Computed values

1. the reaction RuCl2(CO)3* + Si(CH3)3* → RuCl(CO)3* + SiCl(CH3)3* on Ru(0001): rev-vdW-DF2 (remark: this method missed its lab check; an earlier saddle may be higher) activation barrier from the separately adsorbed reactants 1.45 eV
2. Mo(110) surface reaction step MoBr<sub>4</sub>(s) + BH<sub>2</sub>(s) → MoBr<sub>3</sub>(s) + BH<sub>2</sub>Br(s), with (s) denoting an adsorbed surface species: rev-vdW-DF2 (remark: this method missed its lab check; only an estimate, as no saddle converged; a reactant or product has no intact minimum; further bonds break past the saddle) activation barrier from the separately adsorbed reactants 0.68 eV